DFT results

r²SCAN molecular dynamics predicts that the recoil ejection of Au from the surface of Au(100) without adsorbates (outermost gold atom, bonded to 8 Au neighbors in the surface, launched outward along the normal with 4.465 eV, 1.35 nm² surface cell at 0 K, one trajectory) has a surface-normal KE of Au (t = 262.35 fs) of 0.49 eV and a surface-normal KE of Au (t = 346.35 fs) of 0.30 eV.